PBE0 run on AlLaSe2 (P21) finished: θD from the mean sound velocity = 300.2 K
PBEsol run on Mo6NbTa (Amm2) finished: θD from the mean sound velocity = 434.2 K
SevenNet-0 (machine-learned potential) run on Ni2PtMo (I4/mmm) (remark: doubtful: it relaxed to a cell whose proportions differ from the given one's by over 8%) finished: θD from the mean sound velocity = 296.0 K
PBEsol run on AuCs3Cl2 (I4/mmm) finished: θD from the mean sound velocity = 111.4 K